Simulation summary

Q: What does rev-vdW-DF2 give for HCOO on Rh(111) at an initial Cp coverage of 1.9 nm⁻² (1.57 nm² cell)?
A: The shortest O–Rh bond length between adsorbate and surface is 2.13 Å, the maximum O-C bond length within the adsorbate is 1.27 Å and the internal C-H bond length of the adsorbate is 1.11 Å.